{"formula": "Au2 Ca1 Sr2", "sg": "P4/mbm, tetragonal", "case": "substitutional scandium on the calcium site, 1 in 6", "xc": "LDA", "remark": "doubtful: it includes the strain energy of another functional's geometry", "substitution energy [eV]": 0.68}
{"formula": "Mo3 S6 Te2 W1", "sg": "Pm, monoclinic", "xc": "HSE06", "calculated widest gap near the Fermi level [eV]": 1.264, "calculated gap between filled and empty levels [eV]": 1.264}
{"formula": "6R-TaSe2", "case": "substitutional tellurium on the selenium site (site 1 of 4), 1 in 16", "xc": "r2SCAN+D3(BJ)", "lattice constant a [Å]": 3.476, "lattice constant c [Å]": 38.15, "mean distance from the doped site to its 3 nearest neighbours [Å]": 2.781, "change in volume per atom [%]": 1.338}
{"formula": "Cu2 La1 O2 Te2 Y1", "sg": "P4mm, tetragonal", "case": "neutral copper-on-yttrium antisite, 32-atom cell", "xc": "r²SCAN", "mean outward shift of the defect site's first shell of neighbours [Å]": 0.105, "largest shift of a host atom [Å]": 0.107}
{"formula": "LiN3", "sg": "R-3m", "case": "(11-20) surface, 9.7 Å film", "xc": "WC", "remark": "doubtful: it includes the strain energy of another functional's geometry", "surface energy [J/m²]": 0.25}
{"formula": "(110) Al1 Ga2 In1 Se6 surface", "sg": "C2/c, monoclinic", "case": "8.4 Å film", "xc": "r²SCAN", "surface energy [J/m²]": 0.29}
{"formula": "Al6 Co1 Ni2 Pt3", "sg": "C2/m, monoclinic", "case": "substitutional cadmium on the aluminum site (next to 2 Co, 2 Ni and 4 Pt), 1 in 12", "xc": "r²SCAN", "remark": "not the ground state", "substitution energy [eV]": 1.60}
{"formula": "Pd5Al6", "sg": "C2/m", "xc": "r2SCAN+rVV10", "remark": "doubtful: it includes the strain energy of another functional's geometry", "energy of formation [eV per atom]": -0.83}
{"formula": "Hf2 S4 Se1 Te3 V2", "case": "2D sheet", "xc": "rVV10", "remark": "doubtful: it includes the strain energy of another functional's geometry", "energy of mixing from HfVS2Te2 and HfVS2Se2 as such sheets [meV/atom]": -4.541}
{"formula": "(001) C1 In2 Ti4 surface", "sg": "I41/amd, tetragonal", "case": "19.1 Å film", "xc": "HSE06", "density of states within about 0.2 eV of the Fermi level [states/eV per atom]": 0.705}
{"formula": "Bi1 In1 Na2 Se4", "sg": "P2/m, monoclinic", "xc": "PET-OMat-S (machine-learned potential)", "bulk modulus [GPa]": 35}
{"formula": "(110) In1 S1 Te1 surface", "sg": "Cmcm, orthorhombic", "case": "11.3 Å film", "xc": "HSE12s+SOC", "density of states within about 0.2 eV of the Fermi level [states/eV per atom]": 0.202}
{"formula": "TaMo3S7Se", "sg": "P3m1", "xc": "r2SCAN+D3(BJ)", "density of states within about 0.4 eV of the Fermi level [states/eV per atom]": 0.188}
{"formula": "Br6 Ge2 Pb1", "sg": "C2/m, monoclinic", "case": "2D sheet, 3 layers", "xc": "mBEEF", "electron affinity [eV]": 4.24}
{"formula": "F9 Pd1 Pt2", "sg": "P321, trigonal", "case": "neutral fluorine vacancy (next to 2 Pt), 36-atom cell, from the pure elements", "xc": "PBEsol", "remark": "doubtful: a missing or small moment may come from starting with too little spin, or none", "defect formation energy [eV]": 2.70}
{"formula": "Ag1 B1 Se2", "case": "substitutional gallium on the boron site in a sheet, 1 in 8", "xc": "LDA", "remark": "doubtful: it includes the strain energy of another functional's geometry", "substitution energy [eV]": -0.81}
{"formula": "Ca1 N2 O4 Sr1 Ta2", "sg": "Pm, monoclinic", "xc": "AM05", "remark": "doubtful", "hole mass (harmonic mean over directions) [m_e]": 0.699}
{"formula": "α-quartz SiO2", "case": "substitutional iron on the silicon site, 1 in 9", "xc": "HISS", "remark": "doubtful", "calculated widest gap near the Fermi level [eV]": 2.806, "measured": "undoped SiO2 (quartz, P3121): band gap = 9.0 eV (approximate)"}
{"formula": "As1 P1", "sg": "P2/m, monoclinic", "case": "2D sheet, 2 layers", "xc": "rVV10", "ionization potential [eV]": 5.31}
{"formula": "PdAu6In2", "sg": "C2/m", "case": "(100) surface, 8.9 Å film", "xc": "PBEsol", "surface energy [J/m²]": 1.03}
{"formula": "Al7 In6", "sg": "R-3m, rhombohedral", "case": "neutral aluminum vacancy (12-fold site), 26-atom cell, Al-rich", "xc": "MACE-MPA-0 (machine-learned potential)", "defect formation energy [eV]": 0.10}
{"formula": "Ti6Ni2N", "sg": "C2/m", "case": "(100) surface, 10.1 Å film", "xc": "HSE06", "remark": "doubtful: it includes the strain energy of another functional's geometry", "surface energy [J/m²]": 2.49}
{"formula": "La4 Po1 Te3", "sg": "Pm-3m, cubic", "xc": "HSE06", "volume [Å³ per atom]": 34.3}
{"formula": "Mn1 S4 Sn1", "case": "2D sheet", "xc": "PBEsol+DMFT", "largest lasting moment of a d shell in the paramagnet [μB]": 3.290, "largest instantaneous moment of a d shell [μB]": 3.507}